Calculated properties

PBEsol predicts that Rb2ThAu2Te4 (space group C2/m, No. 12) (fixed K2ThAu2Te4 cell) (remark: doubtful) has a mean distance from the Rb site to its 10 nearest neighbours of 3.747 Å.